* gaseous SnH(vinyl), name: hydrido(vinyl)tin: CCSD(T)//ωB97X-D3(BJ) (remark: not checked against measurements) vertical IP 8.54 eV, ionization energy (adiabatic, cation rearranged) 6.68 eV, vertical electron affinity 0.99 eV, EA_adiab 1.10 eV, vertical detachment energy (VDE) of the anion 1.08 eV
* Rh(cyclo[CCH2CH2CHCHCH2CH2CH])Cp adsorbed on Rh(211): r2SCAN+rVV10//rev-vdW-DF2 (remark: the same calculation in rev-vdW-DF2 missed its lab check; some starts fell apart, so it may be short-lived; the slab's lower magnetic state isn't used) ΔE<sub>f</sub> (vs. Rh(s), CH<sub>4</sub>(g), H<sub>2</sub>(g)) 10.84 eV
* La/F co-substituted polar orthorhombic HfO<sub>2</sub>, La at 12.5% of the cation sublattice and F at 6.25% of the anion sublattice, stress-free, Hf<sub>28</sub>La<sub>4</sub>O<sub>60</sub>F<sub>4</sub> SQS supercell, one configuration: HSE06 on r2SCAN+rVV10 geometries (remark: not checked against measurements) calculated energy band gap (counting any defect levels) 5.9 eV
* symmetric Σ5 [001] tilt grain boundary on the (210) plane of CsCl-type RuAl containing S in place of Ru, solute concentration per unit boundary area: 0.84 nm⁻²: PBEsol + Landauer transport (remark: the same calculation in r2SCAN missed its lab check on pure metals' clean boundaries; may not be converged) additional specific resistance due to the solute 0.17 fΩ m², specific resistance 1.87 fΩ m², electron reflection coefficient R (mean) 71.4 %, ballistic Landauer conductance per unit area 0.3819 ×10¹⁵ S/m²
* methylated amorphous SiO<sub>2</sub> with 2.8 Si-CH<sub>3</sub>/nm² and 1.4 OH/nm² (model of SiOCH), reaction Ru(tmm)(CO)3 → Ru(tmm)(CO)2* + CO (Ru(tmm)(CO)3 = tricarbonyl(trimethylenemethane)ruthenium) at a full inhibitor layer of butyltrihydroxysilane (bound by Si(nBu)(OH)3 → SiC4H11O3* + H*; 2.8 per nm²), 1.45 nm² supercell: r2SCAN+rVV10 (remark: not checked against measurements; a surface atom is drawn up, over an unknown barrier; an unconfirmed saddle; one patch of a glass that a learned potential made; the slab may have a lower form) TS energy relative to separated reactants 1.54 eV, activation barrier from the adsorbed state 2.16 eV, ΔE‡ shift of the TS level by the inhibitor (inhibited − uninhibited, best site on each) 0.34 eV
* the gas-phase dissociation Sr(C5Me5)2⁻ → Sr(C5Me5) + C5Me5⁻: ωB97M-V//ωB97X-D3(BJ) (remark: not checked against measurements; more diffuse functions might bind the anion more) energy of dissociation at 0 K 2.35 eV
* Re_2 cluster on 1L-WSe<sub>2</sub>, lowest-energy structure found, unreacted with the surface: rev-vdW-DF2 (remark: the same calculation in r2SCAN+rVV10 missed its lab check; rests on an intact structure that is metastable against reacting with the surface) island binding energy per atom with respect to well-separated adatoms (> 0 if bound) 2.05 eV, detachment energy of one atom to an isolated adatom 4.11 eV, ΔE per atom relative to bulk metal 5.09 eV, binding energy per atom relative to free atoms (positive = bound) 2.99 eV
* antipolar Pbca phase of ZrO<sub>2</sub> with 12.5% Te substitution on the cation sublattice, stress-free, Zr<sub>28</sub>Te<sub>4</sub>O<sub>64</sub> SQS supercell, one configuration: DFT (r2SCAN) (remark: not checked against measurements) calculated energy band gap (counting any defect levels) 3.1 eV
* H atom loss from gaseous SiHBrI<sub>2</sub> to form SiBrI<sub>2</sub>: ωB97M-V//ωB97X-D3(BJ) (remark: not checked against measurements) bond dissociation energy D_0 3.62 eV
* monoclinic HfO2 (P21/c), F on O's site next to S on O's site, charge +1, on the O site with 3 Hf at 2.04 to 2.14 Å, atom: Hf with 5 O at 2.07 to 2.16 Å, 1 F at 2.32 Å and 1 S at 2.38 Å, 2.3 Å from the defect: PBEsol ΔSCF on r2SCAN geometries (remark: such values missed their lab check, which had only other elements; the frozen core may make Hf's shifts 10 to 20% too large) Hf 4f core-level shift relative to the perfect crystal 0.16 eV
* bond-breaking step that turns adsorbed CHNH<sub>2</sub> into adsorbed CNH<sub>2</sub> plus hydrogen adatom on Co/Si-terminated CoSi(100): r2SCAN+rVV10//rev-vdW-DF2 (remark: the same calculation in rev-vdW-DF2 missed its lab check; the slab's lower magnetic state isn't used) reaction barrier measured from the adsorbed reactant 0.98 eV
* indium zinc oxide (amorphous, 1 In per 1 Zn), In atom (neighbours O at 2.11, 2.12, 2.17, 2.19 and 2.30 Å; nearest metal In at 3.17 Å; 7.27 Å from the defect) at an O vacancy holding one H (charge 0; as H on metal; the missing O was bonded to 2 In and 2 Zn; nearest metals In at 2.0 Å, Zn at 2.1 Å, In at 2.2 Å, Zn at 2.3 Å and Zn at 3.0 Å): HSE06 on r2SCAN geometries (remark: not checked against measurements; a learned potential made the glass; it may ionize in a larger cell; this method's Ga and In couplings were 30 to 70% too small in two measured radicals; the isotropic part lacks core polarization; this form is never the stable one in HSE06) isotropic hyperfine interaction with the indium-115 nucleus 113 MHz, smallest-magnitude principal value of the ¹¹⁵In hyperfine tensor 110 MHz, intermediate-magnitude principal value of the ¹¹⁵In hyperfine tensor 110 MHz, principal ¹¹⁵In hyperfine coupling constant of greatest magnitude 119 MHz
* amorphous InGaZnO4 of low density (4.75 g/cm³), O atom (bonded to 2 In, 1 Ga and 1 Zn; 3.88 Å from the defect) at interstitial H (charge +1; as a hydroxyl; nearest metals In at 2.7 Å, In at 2.8 Å, Zn at 2.9 Å, In at 3.2 Å and In at 3.6 Å): DFT (r2SCAN) (remark: not checked against measurements; a learned potential made the glass; includes a lasting rearrangement of the glass; without the cell's charged background, about 0.2 eV higher per unit of positive charge; with the core hole its sign may differ) O 1s XPS binding energy shift (initial-state approximation) referenced to the mean of all O sites in the defect-free film 0.58 eV, ΔE<sub>B</sub>(O 1s, initial state) with respect to the same site in the defect-free cell 0.02 eV
* gaseous RuO2(OH)⁺, singlet, cation of: hydroxodioxoruthenium: r2SCAN-D4//ωB97X-D3(BJ) relative electronic energy of the triplet (singlet = 0) 0.06 eV
* amorphous multicomponent oxide with In, Ga and Zn cations in a mole ratio of 2:1:2, Zn atom (bonded to 4 O; 2.76 Å from the defect) at an O vacancy holding two H (charge +2; as one H on metal and a hydroxyl; the missing O was bonded to 3 In and 1 Ga; nearest metals Ga at 1.8 Å, In at 2.3 Å, In at 2.5 Å, In at 2.5 Å and Ga at 3.6 Å): HSE06 on r2SCAN geometries (remark: such values missed their lab check; a learned potential made the glass) ⁶⁷Zn C_Q 17.4 MHz
* adsorbed SiCl<sub>3</sub>OC(CH<sub>3</sub>)(CHC(CH<sub>3</sub>)(O)) on NiSi(111) with Ni/Si termination: detailed balance with unit sticking on r2SCAN+rVV10//rev-vdW-DF2 (remark: the same calculation in rev-vdW-DF2 missed its lab check on binding energies; a lower, chelated state may have been missed) log10 of the desorption rate constant in s⁻¹ at 200 °C -5.2, log10 of the desorption rate constant in s⁻¹ at 300 °C -1.0, log10 of the desorption rate constant in s⁻¹ at 400 °C 2.0
* Si(100)-(2×1) with two H per dimer, one on each dimer atom, reaction Si-H* + MoCl5 → Si-MoCl4* + HCl, 1.18 nm² supercell: rev-vdW-DF2//r2SCAN+rVV10 (remark: not checked against measurements) ΔE<sub>rxn</sub> (separated reactants → adsorbed products) -0.42 eV, ΔE, separated reactants → separated products -0.27 eV, reaction energy for desorption of the gaseous product 0.15 eV
* an isolated pair of neutral O and Ne atoms, lowest electronic state found, spin-unrestricted: scalar-relativistic r2SCAN net unpaired electron count at an internuclear distance of 0.3 Å 2, net unpaired electron count at an internuclear distance of 0.35 Å 2, net unpaired electron count at an internuclear distance of 0.4 Å 2, net unpaired electron count at an internuclear distance of 0.45 Å 4, net unpaired electron count at an internuclear distance of 0.5 Å 2, net unpaired electron count at an internuclear distance of 0.6 Å 0.00
* orthorhombic ZrPbO<sub>3</sub>, Mg<sub>Pb</sub>, at the 4g position with 4 O nearest neighbors at 2.50 Å on average, using the elemental phases as reservoirs: r2SCAN with HSE06 band edges (remark: not checked against measurements) formation energy with the Fermi level at midgap -2.12 eV, defect charge state q (E<sub>F</sub> at midgap) 0.00 e
* the reaction 3 RhCp(CO)2(g) + 4 SiH4(g) → Rh3Si4(s) + 3 CpH(g) + 6 CO(g) + 13/2 H2(g): CCSD(T) with measured sublimation enthalpies and rev-vdW-DF2's formation energy of the solid enthalpy of reaction at 298 K -3.83 eV
* clean (110) facet of Mo, Mo(CO)6 adsorbed on a full inhibitor layer of bis(dimethylamino)dimethylsilane (bound by SiMe2(NMe2)2 → SiC6H17N2* + ½ H2; 2.0 per nm²), 1.54 nm² supercell: transition-state theory on optB88-vdW//r2SCAN+rVV10 (remark: not checked against measurements; with estimated vibrations) Arrhenius E<sub>a</sub> for molecular desorption at 250 °C 0.55 eV, log10(k<sub>des</sub>/s⁻¹) for molecular desorption at 150 °C 9.9, log10(k<sub>des</sub>/s⁻¹) for molecular desorption at 250 °C 11.1, log10(k<sub>des</sub>/s⁻¹) for molecular desorption at 350 °C 12.0
* initially bare Pt(111), after adsorbing 5.0 O per nm², removal of one surface atom as PtO2(g), 0.80 nm² cell: RPBE//r2SCAN+rVV10 (remark: not checked against measurements; an upper bound) energy required for removal at the least strongly held site found, any ligands being taken from the surface 2.41 eV
* AlN(0001), with NH2 on three in four of the top Al atoms and NH3 on the rest, tricarbonyl(1,3-cyclohexadiene)ruthenium adsorbed, 1.00 nm² cell: ωB97M-V//r2SCAN+rVV10 (remark: not checked against measurements; the polar slab has an unscreened field) energy change on adsorption of the intact molecule (negative if bound) -0.69 eV
* gaseous SnMe2Et⁻, singlet, anion of: ethyldimethyltin: ωB97X-D3(BJ) energy of zero-point vibrations 3.644 eV
* Si dangling bond (backed by two O and one Si) with added F near the interface of SiO2 on Si(110), depth in a-SiO<sub>2</sub> = 1.4 Å, relative to interface 1: HISS (remark: one site in one model; the site was built around H, so may be tight; a lower structure may be missing; not checked against measurements) dissociation energy for release of a free F atom, defect charge q = 0 in both initial and final states 6.69 eV, binding energy E<sub>b</sub> with respect to a free F atom (E<sub>F</sub> at the Si VBM, E<sub>b</sub> > 0 if bound) 5.92 eV, binding energy relative to an isolated F atom with the Fermi level at Si midgap (positive = bound) 6.62 eV, binding energy referenced to a single F atom in vacuum (n-type limit with E<sub>F</sub> at the Si CBM, positive for exothermic binding) 6.69 eV
* β-Si3N4(0001) with 6.0 NH2 and 6.0 NH per nm², reaction N-H* + ZrCp(NMe2)3 → N-Zr(C5H5)(NMe2)2* + HNMe2 (first ligand exchange), 1.50 nm² cell: ωB97M-V//r2SCAN+rVV10 (remark: not checked against measurements; includes a rearrangement after desorption) energy cost of desorbing the gaseous product from the surface -0.26 eV
* orthorhombic Ru<sub>2</sub>Si (Pnma), Si<sub>i</sub>: DFT (r2SCAN) (remark: not checked against measurements) effective energy of formation of the defect at 300 °C, stoichiometric crystal 2.96 eV
* rock salt SnAs: RPBE (remark: not checked against measurements) specific Sharvin conductance, (001) plane 0.673 ×10¹⁵ S/m², specific Sharvin conductance, (110) plane 0.775 ×10¹⁵ S/m², specific Sharvin conductance, (111) plane 0.821 ×10¹⁵ S/m², average Sharvin conductance per unit area over all plane orientations 0.762 ×10¹⁵ S/m²
* the aqueous cleavage of the Si-O bond of SiH2(OH)-OSiH3 (a cluster model of hydrogen silsesquioxane) by water (helped by H3PO4), 3 further explicit waters, etchant at 1 mol/L, associative path: ωB97M-V/SMD//B3LYP-D4 (remark: this method missed its lab check) electronic energy of the pre-reaction complex with respect to the separated reactants -32.2 kJ/mol, electronic energy ΔE of the first TS (formation of the silicon-oxygen bond) with the isolated reactants as zero -4.5 kJ/mol, ΔE<sub>elec</sub> of the intermediate (adduct) vs. separated reactants -14.1 kJ/mol, ΔE‡_elec (separated reactants → TS2, Si–O bond rupture, 4 × H transfer) 29.9 kJ/mol, electronic energy of the product complex relative to the isolated reactants -23.4 kJ/mol
* an isolated pair of neutral Ca and La atoms, lowest electronic state found, positive if the La end is positive: scalar-relativistic r2SCAN dipole moment μ at an interatomic distance of 0.6 Å -1.36 D, dipole moment μ at an interatomic distance of 0.7 Å -1.75 D, dipole moment μ at an interatomic distance of 0.8 Å 0.43 D, dipole moment μ at an interatomic distance of 0.9 Å 2.13 D, dipole moment μ at an interatomic distance of 1 Å 2.92 D, dipole moment μ at an interatomic distance of 1.1 Å 2.92 D
* gas-phase reaction Al(tfac)3 → Al(tfac)2 + tfac, tfac: trifluoroacetylacetonato: PBE0-D3(BJ) shortest Al-O bond to the ligand that leaves, measured in the reactant before dissociation 1.884 Å, maximum Al-O distance to the leaving ligand in the reactant 1.887 Å, total WMBO to the leaving ligand 0.84, sum of Bader atomic charges over the leaving ligand in the reactant -0.86 e, non-ZPE-corrected dissociation energy to fragments in their unrelaxed geometries 632 kJ/mol
* amorphous multicomponent oxide with In, Ga and Zn cations in a mole ratio of 3:1:2, In atom (bonded to 6 O at 2.12 to 2.25 Å), pristine, quenched model 5: HSE06 on r2SCAN geometries (remark: such values missed their lab check, which had only other elements; a learned potential made the glass) nuclear quadrupole interaction constant C_Q(¹¹⁵In) -183 MHz